HSE06 + transition-state theory with r2SCAN prefactors predicts that a-In-Zn-O (In:Zn = 2:1) containing an H_i defect (structure 8, 168 atoms per cell) (remark: a learned potential made the glass; the activation energy is too high, to judge by measurements; corrected for the glass's own relaxation) has an Arrhenius pre-exponential of the diffusivity as log10(D0 in cm²/s), q = +1, T = 100–400 °C of -1.0.
HSE06 (relaxed in HSE06) + transition-state theory with r2SCAN prefactors predicts that interstitial H in amorphous InGaZnO4 of low density (5.24 g/cm³) (168-atom sample no. 1) (remark: a learned potential made the glass; the activation energy is too high, to judge by measurements) has an Arrhenius pre-exponential of the diffusivity as log10(D0 in cm²/s), q = +1, T = 100–400 °C of -1.5.
r2SCAN + transition-state theory gives a-In-Ga-O (In:Ga = 1:1) containing an H_i defect (structure 8, 180 atoms per cell) (remark: a learned potential made the glass; the activation energy is too high, to judge by measurements) an Arrhenius pre-exponential of the diffusivity as log10(D0 in cm²/s), q = +1, T = 100–400 °C of -1.2.
HSE06 + transition-state theory with r2SCAN prefactors gives interstitial H in amorphous In-Ga-Zn oxide (In:Ga:Zn = 1:2:1) (171-atom sample no. 5) (remark: a learned potential made the glass; the activation energy is too high, to judge by measurements; the highest saddle's energy is only estimated) an Arrhenius pre-exponential of the diffusivity as log10(D0 in cm²/s), q = +1, T = 100–400 °C of -1.5.
HSE06 + transition-state theory with r2SCAN prefactors predicts that oxygen vacancy in amorphous mixed In–Ga oxide, metal ratio In:Ga = 1:5 (structure 3, 180 atoms per cell) (remark: a learned potential made the glass; not checked against measurements; corrected for the glass's own relaxation) has an Arrhenius pre-exponential of the diffusivity as log10(D0 in cm²/s), q = +2, T = 100–400 °C of -1.4.
HSE06 + transition-state theory with r2SCAN prefactors predicts that interstitial H in amorphous In-Ga-Zn oxide (In:Ga:Zn = 5:1:3) (168-atom sample no. 6) (remark: a learned potential made the glass; the activation energy is too high, to judge by measurements) has an Arrhenius pre-exponential of the diffusivity as log10(D0 in cm²/s), q = +1, T = 100–400 °C of -0.8.
HSE06 (relaxed in HSE06) + transition-state theory with r2SCAN prefactors predicts that interstitial H in amorphous In-Zn oxide (In:Zn = 5:1) (174-atom sample no. 3) (remark: a learned potential made the glass; the activation energy is too high, to judge by measurements; corrected for the glass's own relaxation) has an Arrhenius pre-exponential of the diffusivity as log10(D0 in cm²/s), q = +1, T = 100–400 °C of -1.5.
HISS + transition-state theory with r2SCAN prefactors gives an O vacancy in amorphous In-Ga-Zn oxide (In:Ga:Zn = 3:1:1) (168-atom sample no. 6) (remark: a learned potential made the glass; not checked against measurements) an Arrhenius pre-exponential of the diffusivity as log10(D0 in cm²/s), q = +2, T = 100–400 °C of 0.2.
HISS + transition-state theory with r2SCAN prefactors predicts that oxygen vacancy in amorphous In–Ga–Zn–O (In:Ga:Zn = 1:3:6) (structure 6, 154 atoms per cell) (remark: a learned potential made the glass; not checked against measurements; corrected for the glass's own relaxation) has an Arrhenius pre-exponential of the diffusivity as log10(D0 in cm²/s), q = +2, T = 100–400 °C of -3.9.